{"compound": "rhombohedral LaAlO3", "space_group": "R-3c", "system": "N on O's site, net spin 1 μB at charge +4 and 0 μB at charge +3", "method": "HSE06", "remark": "it has rearranged away from the named sites; such barriers missed their lab check, and real ones can be far lower", "electron capture barrier E_b (classical, CCD, initial charge state q = +4) [eV]": 2.05, "E_b,p (classical, CC diagram, q = +3 before capture) [eV]": 0.15}
{"compound": "4H-silicon carbide", "system": "complex formed by a P atom occupying a C lattice site and a native C interstitial, C k-site, spin moment 1 μB at q = +2, 0 μB at q = +1, not the ground-state structure at q = +1 but a metastable one", "method": "HISS", "remark": "the pair isn't bound at some charges; such barriers missed their lab check, and real ones can be far lower", "E_b,p (classical, CC diagram, q = +1 before capture) [eV]": 0.32, "E_b (Marcus), hole capture, q = +1 [eV]": 0.42}
{"compound": "monoclinic HfO2", "space_group": "P21/c", "system": "C on O's site next to Sn on Hf's site, on the O site with 3 Hf neighbours at a mean 2.08 Å, net spin 1 μB at charge +3 and 0 μB at charge +2", "method": "HSE06", "remark": "it has rearranged away from the named sites; one charge is never the lowest (negative U); such barriers missed their lab check, and real ones can be far lower", "electron capture barrier E_b (classical, CCD, initial charge state q = +3) [eV]": 0.94, "activation barrier for capture of an electron at charge +3, Marcus model [eV]": 1.00}
{"compound": "anatase titania", "system": "Cu atom occupying a Ti lattice site, total spin moment of 5 μB in the +2 charge state and 4 μB in the +1 charge state", "method": "HSE06", "remark": "the same atoms are lower as another defect; the host also self-traps holes; from an extrapolated curve; such barriers missed their lab check, and real ones can be far lower", "E_b,p (classical, CC diagram, q = +1 before capture) [eV]": 0.03, "E_b (Marcus), hole capture, q = +1 [eV]": 0.03}
{"compound": "wurtzite gallium(III) nitride", "system": "complex formed by a Ge atom occupying a Ga lattice site and a Ga-site vacancy, total spin moment of 1 μB in the -1 charge state and 0 μB in the -2 charge state", "method": "DD-r²SCAN", "remark": "such barriers missed their lab check, and real ones can be far lower", "electron capture barrier E_b (classical, CCD, initial charge state q = -1) [eV]": 0.23, "activation barrier for capture of an electron at charge -1, Marcus model [eV]": 0.29, "E_b (Marcus), hole capture, q = -2 [eV]": 0.90}
{"compound": "ZB gallium(III) arsenide", "system": "complex formed by a N atom occupying an As lattice site and an As-site vacancy, net spin moment: 1 μB for charge 0, 0 μB for charge -1, metastable defect configuration for charge 0", "method": "HISS", "remark": "one charge is never the lowest (negative U); one vibration describes it poorly; such barriers missed their lab check, and real ones can be far lower", "electron capture barrier E_b (classical, CCD, initial charge state q = 0) [eV]": 0.07, "activation barrier for capture of an electron at charge 0, Marcus model [eV]": 0.00, "E_b (Marcus), hole capture, q = -1 [eV]": 0.04}
{"compound": "sapphire (aluminium oxide)", "system": "Mg atom occupying an Al lattice site, total spin moment of 2 μB in the +1 charge state and 1 μB in the 0 charge state", "method": "HSE06", "remark": "the carrier changes its orbital on the way; from an extrapolated curve; such barriers missed their lab check, and real ones can be far lower", "E_b,p (classical, CC diagram, q = 0 before capture) [eV]": 0.20, "E_b (Marcus), hole capture, q = 0 [eV]": 0.21}
{"compound": "cubic yttrium(III) oxide", "system": "Zr atom occupying an Y lattice site, 6-fold O-coordinated Y site, mean distance 2.28 Å, total magnetic moment 1 μB for q = 0 and 0 μB for q = -1, metastable configuration for q = -1", "method": "r2SCAN", "remark": "such barriers missed their lab check, and real ones can be far lower", "electron capture barrier E_b (classical, CCD, initial charge state q = 0) [eV]": 0.22}
{"compound": "low quartz (silicon dioxide)", "system": "interstitial B atom, net spin moment: 0 μB for charge +1, 1 μB for charge 0, metastable defect configuration for charge 0", "method": "HISS", "remark": "one charge is never the lowest (negative U); from an extrapolated curve; such barriers missed their lab check, and real ones can be far lower", "electron capture barrier E_b (classical, CCD, initial charge state q = +1) [eV]": 0.02, "activation barrier for capture of an electron at charge +1, Marcus model [eV]": 0.02}
{"compound": "diamond cubic silicon", "space_group": "#227", "system": "complex formed by substitutional Sn and an interstitial F atom, net spin moment: 1 μB for charge 0, 0 μB for charge -1, metastable defect configuration for charge 0", "method": "HSE06", "remark": "one charge is never the lowest (negative U); such barriers missed their lab check, and real ones can be far lower", "electron capture barrier E_b (classical, CCD, initial charge state q = 0) [eV]": 0.74, "activation barrier for capture of an electron at charge 0, Marcus model [eV]": 0.68, "E_b (Marcus), hole capture, q = -1 [eV]": 0.01}
{"compound": "beta-silicon nitride", "system": "complex formed by a B atom occupying a Si lattice site and a Si-on-N antisite, N site type: 3 × Si at mean 1.73 Å, spin polarization 0 μB at q = 0 and 1 μB at q = -1", "method": "HISS", "remark": "the same atoms are lower as another defect; one charge is never the lowest (negative U); from an extrapolated curve; such barriers missed their lab check, and real ones can be far lower", "electron capture barrier E_b (classical, CCD, initial charge state q = 0) [eV]": 0.01}
{"compound": "InGaZnO4 (IGZO)", "space_group": "#10", "system": "complex formed by a Zn-on-Ga antisite and a Ga-site vacancy, no cation disorder, net spin moment per supercell 2 μB in charge state 0 and 1 μB in charge state -1", "method": "HSE06", "remark": "the carrier changes its orbital on the way; one vibration describes it poorly; such barriers missed their lab check, and real ones can be far lower", "electron capture barrier E_b (classical, CCD, initial charge state q = 0) [eV]": 0.02, "activation barrier for capture of an electron at charge 0, Marcus model [eV]": 0.00, "E_b (Marcus), hole capture, q = -1 [eV]": 0.00}